Simulation summary

crystal & space group & theory & result \\
\hline
tetragonal BaCu$_{2}$V$_{2}$O$_{8}$ & I$\bar{4}$2d & r2SCAN+U & average net Bader charge per Ba atom 1.66 e; average net Bader charge per Cu atom 1.29 e; average net Bader charge per V atom 2.27 e; average net Bader charge per O atom -1.10 e \\
tetragonal Ti$_{5}$CrFe$_{4}$ & P4/mmm & DFT-r2SCAN & average net Bader charge per Ti atom 1.24 e; average net Bader charge per Cr atom -0.86 e; average net Bader charge per Fe atom -1.33 e \\
orthorhombic LaCr$_{2}$C$_{2}$ & Fddd & DFT-r2SCAN & average net Bader charge per La atom 1.43 e; average net Bader charge per Cr atom 0.99 e; average net Bader charge per C atom -1.70 e \\
orthorhombic Sc$_{3}$Co$_{4}$P$_{4}$ & Immm & DFT-r2SCAN & average net Bader charge per Sc atom 1.57 e; average net Bader charge per Co atom -0.07 e; average net Bader charge per P atom -1.11 e \\
cubic Ca$_{4}$Rh$_{7}$Sn$_{6}$ & Im$\bar{3}$m & DFT-r2SCAN & average net Bader charge per Ca atom 1.37 e; average net Bader charge per Rh atom -0.85 e; average net Bader charge per Sn atom 0.08 e \\
orthorhombic Zn$_{4}$Si$_{2}$O$_{7}$(OH)$_{2}$·H$_{2}$O & Imm2 & DFT-r2SCAN & average net Bader charge per Zn atom 1.37 e; average net Bader charge per H atom 0.60 e; average net Bader charge per Si atom 3.33 e; average net Bader charge per O atom -1.45 e \\
cubic La$_{4}$IrAl & F$\bar{4}$3m & DFT-r2SCAN & average net Bader charge per La atom 0.83 e; average net Bader charge per Ir atom -2.16 e; average net Bader charge per Al atom -1.12 e \\
beta-Nb$_{2}$N & P$\bar{3}$1m & DFT-r2SCAN & average net Bader charge per Nb atom 0.89 e; average net Bader charge per N atom -1.77 e \\
La4Y3Mg & P4/mmm & DFT-r2SCAN & average net Bader charge per La atom 0.18 e; average net Bader charge per Y atom -0.03 e; average net Bader charge per Mg atom -0.59 e \\
Rb2ScGaI6 & R-3 & r2SCAN+rVV10 & average net Bader charge per Rb atom 0.86 e; average net Bader charge per Sc atom 1.80 e; average net Bader charge per Ga atom 0.59 e; average net Bader charge per I atom -0.68 e \\
tetragonal Cu$_{2}$RuO$_{5}$ & P4mm & r2SCAN+rVV10 & average net Bader charge per Cu atom 1.19 e; average net Bader charge per Ru atom 2.09 e; average net Bader charge per O atom -0.89 e \\
orthorhombic MgPd$_{2}$Si$_{2}$ & Fmmm & DFT-r2SCAN & average net Bader charge per Mg atom 1.65 e; average net Bader charge per Pd atom -0.93 e; average net Bader charge per Si atom 0.11 e \\
orthorhombic RhAsS & Pca2$_{1}$ & DFT-r2SCAN & average net Bader charge per Rh atom 0.20 e; average net Bader charge per As atom 0.33 e; average net Bader charge per S atom -0.53 e \\
hexagonal Ca$_{2}$RuGa$_{3}$ & P6$_{3}$/mmc & DFT-r2SCAN & average net Bader charge per Ca atom 1.31 e; average net Bader charge per Ru atom -1.16 e; average net Bader charge per Ga atom -0.48 e \\
Li3Pt2In3 & R3m & DFT-r2SCAN & average net Bader charge per Li atom 0.86 e; average net Bader charge per Pt atom -1.66 e; average net Bader charge per In atom 0.25 e \\
monoclinic La$_{4}$RuGa & C2/c & DFT-r2SCAN & average net Bader charge per La atom 0.84 e; average net Bader charge per Ru atom -1.63 e; average net Bader charge per Ga atom -1.75 e \\
rhombohedral RaPb$_{2}$(CO$_{3}$)$_{2}$F$_{2}$ & R$\bar{3}$m & r2SCAN+rVV10 & average net Bader charge per Ra atom 1.77 e; average net Bader charge per Pb atom 1.48 e; average net Bader charge per C atom 2.34 e; average net Bader charge per O atom -1.30 e; average net Bader charge per F atom -0.80 e \\
tetragonal Ca$_{2}$Pd$_{3}$SnGe$_{4}$ & P$\bar{4}$m2 & DFT-r2SCAN & average net Bader charge per Ca atom 1.43 e; average net Bader charge per Pd atom -0.79 e; average net Bader charge per Sn atom 0.26 e; average net Bader charge per Ge atom -0.19 e \\
monoclinic Cr$_{4}$MnGa & C2/m & DFT-r2SCAN & average net Bader charge per Cr atom 0.13 e; average net Bader charge per Mn atom 0.03 e; average net Bader charge per Ga atom -0.53 e \\
tetragonal NaBaH & P4/nmm & r2SCAN+rVV10 & average net Bader charge per Na atom -0.36 e; average net Bader charge per Ba atom 1.15 e; average net Bader charge per H atom -0.78 e \\
Y2BeO4 & Pnma & DFT-r2SCAN & average net Bader charge per Y atom 2.24 e; average net Bader charge per Be atom 1.74 e; average net Bader charge per O atom -1.56 e \\
LaY8 & Fmm2 & DFT-r2SCAN & average net Bader charge per La atom -0.33 e; average net Bader charge per Y atom 0.10 e \\
rhombohedral Mo$_{2}$Fe$_{3}$Ge & R$\bar{3}$m & DFT-r2SCAN & average net Bader charge per Mo atom 0.37 e; average net Bader charge per Fe atom -0.06 e; average net Bader charge per Ge atom -0.56 e \\
hexagonal CaPd$_{2}$In & P6$_{3}$/mmc & DFT-r2SCAN & average net Bader charge per Ca atom 1.40 e; average net Bader charge per Pd atom -0.86 e; average net Bader charge per In atom 0.33 e \\
Ca3Cu5Ga6 & Pmmn & DFT-r2SCAN & average net Bader charge per Ca atom 1.36 e; average net Bader charge per Cu atom -0.51 e; average net Bader charge per Ga atom -0.25 e \\
monoclinic Mn$_{5}$Ga$_{6}$ & C2/m & DFT-r2SCAN & average net Bader charge per Mn atom 0.34 e; average net Bader charge per Ga atom -0.28 e \\
Sc2Cr3Si4 & P21/c & DFT-r2SCAN & average net Bader charge per Sc atom 1.47 e; average net Bader charge per Cr atom 0.40 e; average net Bader charge per Si atom -1.04 e \\
monoclinic PbSn$_{2}$GeBr$_{8}$ & P2/m & r2SCAN+rVV10 & average net Bader charge per Pb atom 1.22 e; average net Bader charge per Sn atom 1.22 e; average net Bader charge per Ge atom 1.03 e; average net Bader charge per Br atom -0.58 e \\
Hf2Co12Si7 & P-6 & DFT-r2SCAN & average net Bader charge per Hf atom 1.81 e; average net Bader charge per Co atom -0.46 e; average net Bader charge per Si atom 0.28 e \\
orthorhombic EuRhIn$_{2}$ & Cmcm & DFT-r2SCAN & average net Bader charge per Eu atom 1.27 e; average net Bader charge per Rh atom -1.18 e; average net Bader charge per In atom -0.04 e \\
monoclinic Rb$_{2}$TlAlCl$_{6}$ & P2$_{1}$/c & r2SCAN+rVV10 & average net Bader charge per Rb atom 0.88 e; average net Bader charge per Tl atom 0.75 e; average net Bader charge per Al atom 2.47 e; average net Bader charge per Cl atom -0.83 e \\
triclinic ordered Ga$_{0.5}$Al$_{0.5}$ & P$\bar{1}$ & DFT-r2SCAN & average net Bader charge per Ga atom -0.53 e; average net Bader charge per Al atom 0.53 e \\